formula; space group; case; method; remark; result
CsVSe2 (cesium vanadium selenide); No. 15; (001) facet, 10.6-Å-thick slab; PBEsol+DMFT; -; "largest screened d-shell local moment in the paramagnetic phase 2.344 Bohr magnetons; largest instantaneous d-shell magnetic moment 2.690 Bohr magnetons"
δ′-niobium nitride; No. 194; F_N defect, 12.5% F substitution; PBEsol+DMFT; -; "largest screened d-shell local moment in the paramagnetic phase 0.057 Bohr magnetons; largest instantaneous d-shell magnetic moment 1.582 Bohr magnetons"
ZrTi2N3; P-3m1; Mn substituting for Ti (site 1 of 2), 8.33% Mn; PBEsol+DMFT; -; "largest screened d-shell local moment in the paramagnetic phase 4.374 Bohr magnetons; largest instantaneous d-shell magnetic moment 4.450 Bohr magnetons"
B20 PtAl; P213; Mn substituting for Pt, 1 in 16; PBEsol+DMFT; -; "largest screened d-shell local moment in the paramagnetic phase 3.321 Bohr magnetons; largest instantaneous d-shell magnetic moment 3.485 Bohr magnetons"
α″-Fe8N(101); -; 12.4-Å-thick slab; PBEsol+DMFT; -; "largest screened d-shell local moment in the paramagnetic phase 2.650 Bohr magnetons; largest instantaneous d-shell magnetic moment 2.836 Bohr magnetons"
Hf6FeTe2 (hafnium iron telluride); No. 157; -; PBEsol+DMFT; -; "largest screened d-shell local moment in the paramagnetic phase 0.238 Bohr magnetons; largest instantaneous d-shell magnetic moment 1.742 Bohr magnetons"
RhPdAs; -; (10-10) film, about 11 Å thick (on the ordered crystal's own axes); PBEsol+DMFT; -; "largest screened d-shell local moment in the paramagnetic phase 0.046 Bohr magnetons; largest instantaneous d-shell magnetic moment 1.183 Bohr magnetons; quasi-particle mass in units of the bare band mass 1.087"
hexagonal vanadium diboride; -; Br_B defect, substituted fraction x = 1/16; PBEsol+DMFT; -; "largest screened d-shell local moment in the paramagnetic phase 0.279 Bohr magnetons; largest instantaneous d-shell magnetic moment 1.865 Bohr magnetons"
Mn-Cu-Au-Ga compound Mn6Cu5AuGa6; No. 189; long dopant–dopant distance; PBEsol+DMFT; -; "largest screened d-shell local moment in the paramagnetic phase 3.135 Bohr magnetons; largest instantaneous d-shell magnetic moment 3.374 Bohr magnetons"
Zr4TiZn; Cmmm; -; PBEsol+DMFT; -; "largest screened d-shell local moment in the paramagnetic phase 0.458 Bohr magnetons; largest instantaneous d-shell magnetic moment 1.726 Bohr magnetons; quasi-particle mass in units of the bare band mass 1.114"
CoC4N2H4Cl2; No. 65; -; PBEsol+DMFT; -; "largest screened d-shell local moment in the paramagnetic phase 2.846 Bohr magnetons; largest instantaneous d-shell magnetic moment 2.880 Bohr magnetons"
nickel orthosilicate; No. 227; Na_Si defect, substituted fraction x = 1/8; PBEsol+DMFT; -; "largest screened d-shell local moment in the paramagnetic phase 1.881 Bohr magnetons; largest instantaneous d-shell magnetic moment 1.913 Bohr magnetons"
hexagonal FeGe; P6/mmm; -; PBEsol+DMFT; -; "largest screened d-shell local moment in the paramagnetic phase 1.029 Bohr magnetons; largest instantaneous d-shell magnetic moment 1.920 Bohr magnetons; quasi-particle mass in units of the bare band mass 2.574"
Sr2MnTe2F2; P-4m2; Bi substituting for Mn, 1 in 4; PBEsol+DMFT; -; "largest screened d-shell local moment in the paramagnetic phase 4.831 Bohr magnetons; largest instantaneous d-shell magnetic moment 4.849 Bohr magnetons"
Cu2ZnGeTe4; No. 121; Nb_Ge defect, substituted fraction x = 1/5; PBEsol+DMFT; -; "largest screened d-shell local moment in the paramagnetic phase 1.105 Bohr magnetons; largest instantaneous d-shell magnetic moment 1.965 Bohr magnetons"
MnPt3O6 (manganese platinum oxide); No. 65; neutral V_Pt defect (6-fold site), 30-site supercell; PBEsol+DMFT; not the ground state; "largest screened d-shell local moment in the paramagnetic phase 4.741 Bohr magnetons; largest instantaneous d-shell magnetic moment 4.769 Bohr magnetons"
Cu6InO8 (copper indium oxide); No. 225; Cd_In defect, substituted fraction x = 1/4; PBEsol+DMFT; -; "largest screened d-shell local moment in the paramagnetic phase 0.556 Bohr magnetons; largest instantaneous d-shell magnetic moment 0.902 Bohr magnetons"
MnZnSnO4 (manganese zinc tin oxide); No. 74; Sb_Sn defect, substituted fraction x = 1/4; PBEsol+DMFT; -; "largest screened d-shell local moment in the paramagnetic phase 4.800 Bohr magnetons; largest instantaneous d-shell magnetic moment 4.820 Bohr magnetons"
LaFe4Al8; C2/m; Ga substituting for Al (10-fold site), 1 in 16; PBEsol+DMFT; -; "largest screened d-shell local moment in the paramagnetic phase 1.121 Bohr magnetons; largest instantaneous d-shell magnetic moment 1.988 Bohr magnetons"
Sc-Co-Ga compound Sc2CoGa; No. 123; neutral V_Sc defect, 32-site supercell; PBEsol+DMFT; -; "largest screened d-shell local moment in the paramagnetic phase 0.455 Bohr magnetons; largest instantaneous d-shell magnetic moment 1.495 Bohr magnetons"
Ir2CoZn; I-4m2; (100) surface, 5.5 Å film; PBEsol+DMFT; -; "largest screened d-shell local moment in the paramagnetic phase 1.419 Bohr magnetons; largest instantaneous d-shell magnetic moment 1.796 Bohr magnetons; quasi-particle mass in units of the bare band mass 2.482"
Li2MnZrSe4 (lithium manganese zirconium selenide); No. 10; -; PBEsol+DMFT; not the ground state; "largest screened d-shell local moment in the paramagnetic phase 4.481 Bohr magnetons; largest instantaneous d-shell magnetic moment 4.524 Bohr magnetons"
Ag2MnCr2S6 (silver manganese chromium sulfide); No. 12; (010) facet, 10.2-Å-thick slab; PBEsol+DMFT; -; "largest screened d-shell local moment in the paramagnetic phase 3.283 Bohr magnetons; largest instantaneous d-shell magnetic moment 3.491 Bohr magnetons"
V4SiSe8(001); No. 216; 10.0-Å-thick slab; PBEsol+DMFT; -; "largest screened d-shell local moment in the paramagnetic phase 0.965 Bohr magnetons; largest instantaneous d-shell magnetic moment 2.029 Bohr magnetons; quasi-particle mass in units of the bare band mass 2.197"
ScMn2Ga4; I4/mmm; -; PBEsol+DMFT; -; "largest screened d-shell local moment in the paramagnetic phase 2.469 Bohr magnetons; largest instantaneous d-shell magnetic moment 2.974 Bohr magnetons"
Fe-Mn-Al compound FeMnAl2; No. 123; -; PBEsol+DMFT; -; "largest screened d-shell local moment in the paramagnetic phase 2.363 Bohr magnetons; largest instantaneous d-shell magnetic moment 2.815 Bohr magnetons"
Co-Pt-Cu compound Co2Pt3Cu; No. 123; -; PBEsol+DMFT; -; "largest screened d-shell local moment in the paramagnetic phase 1.321 Bohr magnetons; largest instantaneous d-shell magnetic moment 1.800 Bohr magnetons; quasi-particle mass in units of the bare band mass 2.685"
Cs3MnI5; I4/mcm; neutral I vacancy (next to 1 Mn), 36-atom cell; PBEsol+DMFT; -; "largest screened d-shell local moment in the paramagnetic phase 4.858 Bohr magnetons; largest instantaneous d-shell magnetic moment 4.872 Bohr magnetons"
CrPt4PdP (chromium platinum palladium phosphide); No. 123; neutral V_Pd defect, 28-site supercell; PBEsol+DMFT; -; "largest screened d-shell local moment in the paramagnetic phase 3.790 Bohr magnetons; largest instantaneous d-shell magnetic moment 3.973 Bohr magnetons"
Mo-Pt-Ni compound MoPtNi2; No. 119; (100) facet, 7.3-Å-thick slab; PBEsol+DMFT; -; "largest screened d-shell local moment in the paramagnetic phase 0.430 Bohr magnetons; largest instantaneous d-shell magnetic moment 1.914 Bohr magnetons; quasi-particle mass in units of the bare band mass 1.366"
Ru3RhPt2; P3m1; -; PBEsol+DMFT; -; "largest screened d-shell local moment in the paramagnetic phase 0.132 Bohr magnetons; largest instantaneous d-shell magnetic moment 1.595 Bohr magnetons; quasi-particle mass in units of the bare band mass 1.128"
Hf2Ru6C (hafnium ruthenium carbide); No. 225; -; PBEsol+DMFT; -; "largest screened d-shell local moment in the paramagnetic phase 0.099 Bohr magnetons; largest instantaneous d-shell magnetic moment 1.522 Bohr magnetons; quasi-particle mass in units of the bare band mass 1.149"